1. cubic RuVF<sub>6</sub>Cl<sub>2</sub> (Fm-3m), iron-on-ruthenium substitution, 1 in every 4 substituted: PBE (remark: doubtful: the cells may be in different spin or electronic states, so their differences needn't come from the stated change) D(E) averaged from about 0.4 eV below to about 0.4 eV above E<sub>F</sub> 1.072 states/eV per atom, net magnetic moment of the simulation cell (spin only) 10.37 Bohr magnetons
2. trigonal Sn<sub>2</sub>GeSeTe<sub>2</sub> (P3m1): PBEsol cell parameter a 4.261 Å, cell length c 10.66 Å
3. tetragonal BaCoFeAs<sub>2</sub> (I-4m2): PBEsol atomic volume 19 A^3/atom
4. beta-Ga<sub>2</sub>O<sub>3</sub> (1 0 0) (C2/m), 6.0-Å-thick slab: PBEsol ionisation energy 7.1 eV